ZnNi2Si2 [C2/m, No. 12] was studied in r2SCAN meta-GGA, where its mean distance from the Ni site to its 9 nearest neighbours equals 2.445 Å.